crystal  space group  case  method  remark  result
stibnite Sb2S3  Pnma  Se dopant on a S site (3-fold site), 1 in 24  MACE-MPA-0 (machine-learned potential)  doubtful: it includes the strain energy of another functional's geometry  substitution energy 0.03 eV
(110)-oriented TaW2Mo4 surface  I4mm  4.5 Å film  DFT-r2SCAN  -  work function 4.53 eV
YHBrI  -  neutral H monovacancy in a sheet, 36-atom cell  r2SCAN+rVV10  doubtful: differences from other cells or methods may come from unequal k-meshes, smearings or other settings  largest spin moment on one atom 0.082 μB
Ag2WSe4  I-42m  sheet, 2 layers  DFT-HSE06  -  computed smallest direct gap 2.063 eV; hole mass (harmonic mean over directions) 0.522 m_e